DFT results

Formula & Symmetry & Method & Calculated E_g [eV] \\
\hline
GaGeSe3 & P-31m & HSE06 & 1.30 \\